First-principles data

According to r2SCAN meta-GGA, the (001) surface of NbCoGe in Pnma (10.6 Å film) has a density of states N(E) averaged over approximately E_F ± 0.2 eV of 0.844 states/eV per atom. At the r2SCAN meta-GGA level, Mo2 Nb1(110) in I4/mmm (9.0 Å slab) (remark: doubtful) shows a density of states N(E) averaged over approximately E_F ± 0.2 eV of 0.778 states/eV per atom. At the r2SCAN+D4 level, the (110) surface of MgAu2Bi in P4/mmm (12.1 Å film) (remark: doubtful) shows a density of states N(E) averaged over approximately E_F ± 0.2 eV of 0.306 states/eV per atom. At the HISS level, Fe1 Ta1 in Pm-3m shows a density of states N(E) averaged over approximately E_F ± 0.2 eV of 0.331 states/eV per atom, a degree of spin polarisation around E_F of 66.53 % and a largest atomic spin magnetic moment of 2.132 Bohr magnetons. At the DFT (PBEsol) level, In1 Mg2 N1(11-20) in R-3m (6.4 Å slab) shows a density of states N(E) averaged over approximately E_F ± 0.2 eV of 0.214 states/eV per atom. At the HISS level, Hf1 S2 Se2 V1 in C2/m shows a density of states N(E) averaged over approximately E_F ± 0.2 eV of 0.287 states/eV per atom, a degree of spin polarisation around E_F of 49.20 % and a largest atomic spin magnetic moment of 1.818 Bohr magnetons. At the HSE06 hybrid DFT level, the (010) surface of Pd2NiTe2 in Ibam (5.6 Å film) shows a density of states N(E) averaged over approximately E_F ± 0.2 eV of 0.473 states/eV per atom. According to WC, Au1 Pd4 Sn1 in C2/m has a density of states N(E) averaged over approximately E_F ± 0.2 eV of 0.431 states/eV per atom. According to r2SCAN+SOC, Si1 Ta3(110) in I-4 (14.4 Å slab) has a density of states N(E) averaged over approximately E_F ± 0.2 eV of 0.683 states/eV per atom. According to r2SCAN meta-GGA, the (11-20) surface of SrMg2Cu2Sn2 in R-3m (11.2 Å film) has a density of states N(E) averaged over approximately E_F ± 0.2 eV of 0.274 states/eV per atom. At the SG4 level, a (110)-oriented film of Mo1 Pd1 Pt1 (~11 Å thick, indexed on the ordered crystal's axes, outermost Pd replaced by Au) shows a density of states N(E) averaged over approximately E_F ± 0.2 eV of 0.709 states/eV per atom. At the HSE06 hybrid DFT level, W2Mo2Co in Cm shows a density of states N(E) averaged over approximately E_F ± 0.2 eV of 0.500 states/eV per atom, a degree of spin polarisation around E_F of -0.61 % and a largest atomic spin magnetic moment of 2.114 Bohr magnetons. According to r2SCAN meta-GGA, In4 Rh5 Zr1(110) in P4/mmm (4.6 Å slab) has a density of states N(E) averaged over approximately E_F ± 0.2 eV of 0.621 states/eV per atom. According to r2SCAN meta-GGA, Hf1 N4 Nb2 V1 in P3m1 has a density of states N(E) averaged over approximately E_F ± 0.2 eV of 0.231 states/eV per atom. At the r2SCAN meta-GGA level, the (010) surface of MnCo3Ga2 in Cmmm (11.9 Å film) shows a density of states N(E) averaged over approximately E_F ± 0.2 eV of 0.526 states/eV per atom, a degree of spin polarisation around E_F of -1.44 % and a largest atomic spin magnetic moment of 3.257 Bohr magnetons. At the HSE06 hybrid DFT level, the (010) surface of Pd6AuZn2 in Fmmm (10.9 Å film) shows a density of states N(E) averaged over approximately E_F ± 0.2 eV of 0.343 states/eV per atom.